Simulation summary

Q: What does r2SCAN give for the (110) surface of Mg2Hf2Ti (I4/mmm) (4.2 Å film)?
A: The work function Φ is 3.57 eV.

Task: estimate the HSE06 result for Si substituting for Bi (site 2 of 2) in Pd3Bi (Pmma) (1 in 8).
Answer: ΔE$_{sub}$ -0.17 eV

Q: What does PBEsol+DMFT give for Al-site Cd (next to 8 Al and 4 Ta) in tetragonal TiTaNiAl$_5$ (P4/mmm, #123) (1 out of 20)?
A: The largest long-lived d-shell local moment in the paramagnetic state is 0.475 μ_B and the instantaneous d-shell moment (maximum over sites) is 1.707 μ_B.

Q: What does r2SCAN give for triclinic Sc$_9$NbGe$_6$ (P1, #1) (middle dopant–dopant configuration) (remark: doubtful: the average over energy may be far from the value at the Fermi level itself, and can even change the other way)?
A: The density of electronic states g(E) within roughly 0.4 eV on either side of the Fermi level is 0.600 states/eV per atom.

Q: What does HSE12+SOC give for the (010) face of orthorhombic Ag$_3$AuS$_2$ (Ibam, #72) (thickness t = 6.3 Å)?
A: The IP is 5.65 eV.

Q: What does PBEsol give for the (110) face of monoclinic ZrAg$_5$ (C2/m, #12) (thickness t = 11.0 Å)?
A: The E$_{surf}$ is 1.48 J m⁻².

Task: estimate the PET-OMat-S (machine-learned potential) result for tetragonal CaPdAuGa$_2$ (P4/nmm, #129).
Answer: C44 26.21 GPa, Poisson's ratio (Voigt–Reuss–Hill average) 0.399, speed of sound (longitudinal, polycrystalline) 3.411 km s⁻¹, v$_t$ (polycrystal) 1.401 km s⁻¹ and Debye temperature from elastic constants 173.7 K

Task: estimate the PBEsol result for the (0001) face of rhombohedral HoOF (thickness t = 12.5 Å) (remark: doubtful: the run may have ended in a false, metastable or unconverged electronic or spin state).
Answer: E$_{surf}$ 1.17 J m⁻²

Q: What does r2SCAN give for tetragonal ScCu$_6$Si$_2$ (P4/mmm, #123)?
A: The density of electronic states g(E) within roughly 0.4 eV on either side of the Fermi level is 0.331 states/eV per atom.

Task: estimate the WC result for the (0001) face of rhombohedral Ni$_3$Au$_2$In$_2$ (R$\bar{3}$m, #166) (thickness t = 6.7 Å) (remark: doubtful: it includes the strain energy of another functional's geometry).
Answer: E$_{surf}$ 1.49 J m⁻²

Task: estimate the HISS result for the (100) surface of Tl2MnSnTe4 (I-42m) (12.6 Å film) (remark: not the ground state).
Answer: magnetization M 0.62 μB per atom

Q: What does HISS give for the (11$\bar{2}$0) face of rhombohedral Li$_2$YO$_6$I (R$\bar{3}$, #148) (thickness t = 10.3 Å)?
A: The computed min. direct gap is 3.930 eV.

Q: What does PBEsol give for the (11-20) surface of BaMnP2Se8 (P-3) (9.1 Å film)?
A: The E$_{surf}$ is 0.26 J m⁻².

Task: estimate the PBEsol result for Se substituting for Ta in M-type GdTaO4 (C2/c) (1 in 4).
Answer: net spin magnetization integrated over the cell 29 μ_B and maximum local spin moment 6.881 μ_B

Q: What does MACE-MPA-0+D3(BJ) (machine-learned potential) give for tetragonal Sr$_2$ZnO$_2$I$_2$ (I4/mmm, #139)?
A: The enthalpy of formation is -2.19 eV atom⁻¹.

Task: estimate the revM06 result for neutral Te on the Cd site in monoclinic CdZn$_3$S$_2$Te$_2$ (Pm, #6) (32 atoms/cell).
Answer: computed largest energy gap near the Fermi level 3.108 eV and computed energy gap between occupied and unoccupied states 3.108 eV